Calculated properties

compound  symmetry  system  method  E_vac − E_F [eV]
ZrRuCoGa  F-43m  (110) facet, 4.3 Å film  r2SCAN meta-GGA  4.05